First-principles data

Compound  Theory  Vertical position of Sb above the clean surface's outermost atoms [Å]  Δr(Sb) relative to the lattice site [Å]  Sb–Mo nearest-neighbour distance [Å]  Sb–Si nearest-neighbour distance [Å]  Bader net atomic charge Q(Sb) [e]  Maximum host-atom displacement [Å]
Sb in place of one Si atom 4.5 Å below the Mo/Si-terminated tetragonal MoSi2(110) surface  rev-vdW-DF2  -4.50  0.06  2.65  2.70  0.03  0.17